Simulation summary

Compound  Space group  System  Theory  Result
Ag2HgGeSe2Te2  Fmm2  uniaxial [100] strain of +1.5%  DFT (r2SCAN)  strain energy 0.614 meV/atom; applied uniaxial stress (σ > 0 for tension) 0.437 GPa
C15 TiCr2  -  uniaxial [111] strain of +0.5%  PET-OMat-S (machine-learned potential)  strain energy 0.175 meV/atom; applied uniaxial stress (σ > 0 for tension) 0.874 GPa
Li2MgBr4  Cmmm  +2.25% shear deformation between [100] and [001]  DFT (r2SCAN)  strain energy 0.391 meV/atom; shearing stress (τ) 0.235 GPa
wurtzite ZnO  P63mc  -3% biaxial strain in the (10-10) plane, other dimensions held  DFT-PBEsol  strain energy 22.20 meV/atom; half-trace of the in-plane stress tensor (compression negative) -10.65 GPa
MgTe  Fm-3m  +4.5% biaxial strain in the (111) plane  vdW-DF3-opt1  strain energy 30.35 meV/atom; half-trace of the in-plane stress tensor (compression negative) 3.864 GPa
Hg5SSeTe3  R3m  uniaxial [0001] strain of -1%  Stillinger-Weber (force field)  strain energy 0.505 meV/atom; applied uniaxial stress (σ > 0 for tension) -0.524 GPa
K2Li4BiSb  Pmm2  -2.25% uniaxial strain along [001], other dimensions held  MACE-MPA-0 (machine-learned potential)  strain energy 0.993 meV/atom; applied uniaxial stress (σ > 0 for tension) -0.505 GPa
rock-salt NaF  Fm-3m  +1.5% biaxial strain in the (111) plane  PBEsol+D3  strain energy 1.506 meV/atom; half-trace of the in-plane stress tensor (compression negative) 1.286 GPa
wurtzite GaAs  P63mc  +1.5% biaxial strain in the (11-20) plane  Tersoff (force field)  strain energy 4.407 meV/atom; half-trace of the in-plane stress tensor (compression negative) 2.070 GPa
MgCd2S2Se  I-4m2  +2.4% biaxial strain in the (001) plane  DFT (LDA)  strain energy 3.797 meV/atom; half-trace of the in-plane stress tensor (compression negative) 1.035 GPa
NaHS  I4/m  ε_biax = +2.4% in the (001) plane  SevenNet-0 (machine-learned potential)  strain energy 2.374 meV/atom; half-trace of the in-plane stress tensor (compression negative) 0.807 GPa
rhombohedral BaTiO3  R3m  +1% biaxial strain in the (10-10) plane  DFT-PBEsol  strain energy 1.498 meV/atom; half-trace of the in-plane stress tensor (compression negative) 2.120 GPa
In2Bi2Se5  P-3m1  -4.5% biaxial strain in the (0001) plane, other dimensions held  HSE06+D3(BJ)  strain energy 44.39 meV/atom; half-trace of the in-plane stress tensor (compression negative) -6.479 GPa
In2MnZnF6  Fm-3m  (110) in-plane biaxial strain of +2%, no out-of-plane cell relaxation  MACE-MPA-0 (machine-learned potential)  strain energy 5.618 meV/atom; half-trace of the in-plane stress tensor (compression negative) 2.732 GPa
RhPdZnAl  P4mm  -1.5% uniaxial strain along [110]  PET-MAD-S 1.6 (machine-learned potential)  strain energy 1.981 meV/atom; applied uniaxial stress (σ > 0 for tension) -2.947 GPa
GeTe2  Pbcn  +4.5% shear deformation between [100] and [001]  hybrid DFT (HSE06)  strain energy 4.692 meV/atom; shearing stress (τ) 1.101 GPa
alpha-GaN  -  +6.75% shear deformation between [1-100] and [11-20]  Stillinger-Weber (force field)  strain energy 17.36 meV/atom; shearing stress (τ) 7.152 GPa
orthorhombic KNbO3  -  ε_biax = -1.2% in the (001) plane  DFT-PBEsol  strain energy 3.997 meV/atom; half-trace of the in-plane stress tensor (compression negative) -4.207 GPa
BaAlGaSe4  Ama2  +3% strain along the [001] axis, no transverse cell relaxation  DFT-PBEsol  strain energy 6.001 meV/atom; applied uniaxial stress (σ > 0 for tension) 2.260 GPa
Zn2OS  I-42d  ε_biax = -2.4% in the (100) plane  DFT (r2SCAN)  strain energy 5.732 meV/atom; half-trace of the in-plane stress tensor (compression negative) -2.603 GPa
KCaBiI6  P312  ε_biax = +1.6% in the (0001) plane  DFT (r2SCAN)  strain energy 1.737 meV/atom; half-trace of the in-plane stress tensor (compression negative) 0.374 GPa
antiperovskite Sr3SnO  Pm-3m  +2.4% biaxial strain in the (001) plane, other dimensions held  hybrid DFT (HSE06)  strain energy 11.08 meV/atom; half-trace of the in-plane stress tensor (compression negative) 2.575 GPa
Si  Ia-3  -1% biaxial strain in the (001) plane  PET-OMat-S (machine-learned potential)  strain energy 1.992 meV/atom; half-trace of the in-plane stress tensor (compression negative) -1.775 GPa
BaAg2SnS2Se2  C2  ε_biax = +2% in the (001) plane  PET-OMat-S+D3(BJ) (machine-learned potential)  strain energy 3.022 meV/atom; half-trace of the in-plane stress tensor (compression negative) 0.912 GPa